DFT results

orthorhombic Zr2Ta2MoC5 [No. 44]; DFT-r2SCAN; density of states within about 0.4 eV of the Fermi level 0.329 states/eV per atom
Co3N [P6322], Zn substituting for Co, 1 in 18; BEEF-vdW; density of states within about 0.4 eV of the Fermi level 1.171 states/eV per atom; spin polarisation near the Fermi level -46.82 %; net spin moment of the cell 13.67 μB; largest spin moment on one atom 1.003 μB
orthorhombic La4SbSe2S [No. 74]; HISS; density of states within about 0.4 eV of the Fermi level 0.383 states/eV per atom
tetragonal YGaAl2 [No. 123], Zn incorporated on the Al sublattice, 1 in 16; DFT-PBEsol; density of states within about 0.4 eV of the Fermi level 0.331 states/eV per atom
tetragonal PbVO3 [No. 99], N incorporated on the O sublattice (1-fold site), 8.33% N; DFT (LDA); density of states within about 0.4 eV of the Fermi level 0.387 states/eV per atom; spin polarisation near the Fermi level 69.28 %; net spin moment of the cell 2.793 μB; largest spin moment on one atom 0.999 μB
Y2HfN3 [P-3m1], neutral Y-on-Hf antisite, 24-atom cell; DFT-HSE06; density of states within about 0.4 eV of the Fermi level 0.129 states/eV per atom
A15 Mo3Sn [Pm-3n], In substituting for Sn, 1 in 8; r2SCAN+rVV10+SOC; density of states within about 0.4 eV of the Fermi level 0.549 states/eV per atom
orthorhombic Mn2Co3Si [No. 65]; DFT-PBEsol; density of states within about 0.4 eV of the Fermi level 0.568 states/eV per atom; spin polarisation near the Fermi level 70.76 %; largest spin moment on one atom 3.018 μB